Calculated properties

Formula	System	Functional	Remark	IAO atomic charge of hafnium in the electronic ground state [e]
amorphous HfO<sub>2</sub> on an amorphous InGa<sub>3</sub>Zn<sub>2</sub>O<sub>8</sub> substrate	Hf atom (bonded to 6 O at 1.98 to 2.37 Å; 5.6 Å from the defect's centre; 1.3 Å into the amorphous HfO2 from the interface) at an O vacancy with added H (charge +3; 4.2 Å into the amorphous InGa3Zn2O8 from the interface) in a stack	hybrid DFT (HSE06)	one small model of the interface; includes a wider rearrangement of the stack; atoms move off their sites; the passivant doesn't stay bonded at the defect	1.58